Cu3 Ga2 Pd4 in P-3m1, trigonal, (10-10) slab, 10.9 Å thin film; DFT (r2SCAN); mean distance to the nearest neighbour: 2.492 Å; distance between the film's outermost nuclei: 9.569 Å; shortest distance between two atoms: 2.377 Å
Ga1 N1 Ti3 in P4/mbm, tetragonal, (100) slab, 11.3 Å thin film; DFT (r2SCAN); mean distance to the nearest neighbour: 2.144 Å; distance between the film's outermost nuclei: 10.45 Å; shortest distance between two atoms: 1.867 Å
Sc6 Te2 Zn1 in P-62m, hexagonal, (10-10) slab, 13.3 Å thin film; DFT (r2SCAN); mean distance to the nearest neighbour: 2.866 Å; distance between the film's outermost nuclei: 11.39 Å; shortest distance between two atoms: 2.712 Å
Ga1 Hf1 Sc2, thin film exposing the (110) face, ca. 9 Å thick, in the ordered crystal's own setting, outermost Ga sites occupied by Al; DFT-PBEsol; mean distance to the nearest neighbour: 2.900 Å; height between the outermost atoms: 6.915 Å; distance from a replaced site to the nearest atom of the rest of the film: 2.925 Å
Al5 Ga2 N7 in C2/m, monoclinic, (001) slab, 12.8 Å thin film; hybrid DFT (HSE06); mean distance to the nearest neighbour: 1.962 Å; distance between the film's outermost nuclei: 11.87 Å; shortest distance between two atoms: 1.914 Å
Pb5 Se4 Te1 in Immm, orthorhombic, (001) slab, 10.9 Å thin film; DFT (r2SCAN); mean distance to the nearest neighbour: 2.970 Å; distance between the film's outermost nuclei: 8.857 Å; shortest distance between two atoms: 2.924 Å
As2 Ba1 Ru2, thin film exposing the (101) face, ca. 8 Å thick, in the ordered crystal's own setting, outermost As sites occupied by P; DFT-PBEsol; mean distance to the nearest neighbour: 2.514 Å; height between the outermost atoms: 6.266 Å; distance from a replaced site to the nearest atom of the rest of the film: 2.250 Å
Al2 Au1 Ga1 La1, thin film exposing the (100) face, t_film ≈ 9 Å, surface ∥ parent {100}_tet, Zn replacing the outermost Al; DFT-PBEsol; mean distance to the nearest neighbour: 2.669 Å; height between the outermost atoms: 6.615 Å; distance from a replaced site to the nearest atom of the rest of the film: 2.573 Å
Al8 Cr1 in I4/mmm, tetragonal, (001) slab, 3.9 Å thin film; DFT (r2SCAN); mean distance to the nearest neighbour: 2.742 Å; distance between the film's outermost nuclei: 2.233 Å; shortest distance between two atoms: 2.728 Å
MgTiAuAg in F-43m, (110) surface, 9.1 Å film; DFT (r2SCAN); mean distance to the nearest neighbour: 2.733 Å; distance between the film's outermost nuclei: 7.090 Å; shortest distance between two atoms: 2.677 Å
Mn5 Si1 in P-62m, hexagonal, (10-10) slab, 14.7 Å thin film; DFT-PBEsol (remark: doubtful); mean distance to the nearest neighbour: 2.379 Å; distance between the film's outermost nuclei: 13.57 Å; shortest distance between two atoms: 2.275 Å
Ga2 In3 Mg4, thin film exposing the (110) face, ca. 8 Å thick, in the ordered crystal's own setting, outermost In sites occupied by Al; DFT-PBEsol; mean distance to the nearest neighbour: 2.725 Å; height between the outermost atoms: 5.826 Å; distance from a replaced site to the nearest atom of the rest of the film: 2.619 Å
Ag1 Ca1 Sr1 in C2/m, monoclinic, (001) slab, 21.7 Å thin film; DFT (r2SCAN); mean distance to the nearest neighbour: 3.116 Å; distance between the film's outermost nuclei: 20.71 Å; shortest distance between two atoms: 2.918 Å
Al4 In1 N2 P3 in R3m, rhombohedral, (11-20) slab, 7.3 Å thin film; hybrid DFT (HSE06); mean distance to the nearest neighbour: 2.056 Å; distance between the film's outermost nuclei: 6.367 Å; shortest distance between two atoms: 1.792 Å
Br6 Cu2 Mo1 in R-3, rhombohedral, nanosheet, 2-layer stack; r2SCAN+D3(BJ); mean distance to the nearest neighbour: 2.367 Å; height between the outermost atoms: 9.251 Å; mean spacing of the layers: 6.162 Å
Ga1 In1 P2 in Cm, monoclinic, (010) slab, 6.0 Å thin film; hybrid DFT (HSE06); mean distance to the nearest neighbour: 2.396 Å; distance between the film's outermost nuclei: 4.538 Å; shortest distance between two atoms: 2.320 Å